* Ca3GeO5 (P-43m), -0.5% biaxial strain in the (001) plane: rSCAN calculated electronic band gap 3.13 eV
* ordered Hf$_{0.25}$Ti$_{0.75}$O$_2$ (Cm), biaxial ε$_∥$ = +1%, (100) plane: DFT-PBEsol calculated electronic band gap 2.22 eV
* Pt$_4$S$_3$Se$_7$Sn (P3m1): HSE06+D3 calculated electronic band gap 0.64 eV
* BiHgSb (C2/m): DFT-HSE06 calculated electronic band gap 0.00 eV
* MgSnO2 (Imma): GW (G0W0@r2SCAN) calculated electronic band gap 2.79 eV
* Ag$_3$Al$_5$IrRu (Cm): DFT-HSE06 calculated electronic band gap 0.00 eV
* AsCuN$_2$ (Fdd2), ordered I$\bar{4}$ structure: rev-vdW-DF2 calculated electronic band gap 0.00 eV
* Ca$_2$N$_3$Nb (C2/c), biaxial ε$_∥$ = -3%, (010) plane: optB86b-vdW calculated electronic band gap 2.09 eV
* ordered GaP$_{0.2}$As$_{0.8}$ (Imm2), biaxial ε$_∥$ = +3%, (001) plane: HSE06@PBE calculated electronic band gap 0.98 eV [experimental value: unstrained GaP0.2As0.8 (alloy, F-43m): band gap 1.65 eV (300 K, direct, electroreflectance)]
* Co$_2$MoRu$_3$ (P$\bar{6}$m2): PBEsol+DMFT calculated electronic band gap 0.00 eV
* Cr$_3$Re$_4$ (I4/mmm): optPBE-vdW calculated electronic band gap 0.00 eV
* Rh$_4$SnZn$_3$ (I4/mmm): DFT (LDA) calculated electronic band gap 0.00 eV